Simulation summary

HfMn6Sn6 (P6/mmm, #191) by DFT-r2SCAN -> calculated band gap 0.00 eV
HgSe (C2, #5) by rev-vdW-DF2 (remark: doubtful) -> lattice constant a 7.479 Å, lattice constant b 4.318 Å, mean distance to the nearest neighbour 2.572 Å, mean distance from Hg to its 2 nearest neighbours 2.573 Å
Hf3Zr3CN3 (Cm) by DFT-r2SCAN -> lattice constant a 5.636 Å, lattice constant b 3.254 Å, lattice constant c 15.85 Å
TiMoNi2Al4 (Pmm2, #25), point defect V_Al⁰ (next to 6 Al, 2 Mo, 2 Ni and 2 Ti), 32-atom cell by BLYP -> density of states within about 0.4 eV of the Fermi level 0.687 states/eV per atom
Sr2MnS2F2 (P-4m2, #115), point defect Fe_Mn, 1 in 4 by DFT-HSE06 (remark: doubtful) -> calculated widest gap near the Fermi level 2.855 eV
VPd2NiGe2 (P-4m2, #115), point defect Pd_V⁰, 24-atom cell, from the pure elements by r2SCAN+rVV10 (remark: doubtful: it includes the strain energy of another functional's geometry) -> formation energy -1.02 eV
BaPt4Al4, (101) film, about 8 Å thick (on the ordered crystal's own axes), with In for the outermost Al by DFT-PBEsol -> density of states within about 0.2 eV of the Fermi level 0.484 states/eV per atom
ordered Mg0.5Zn0.5CN2 (P2/m, #10) by DFT (LDA) -> electron effective mass 0.60 m_e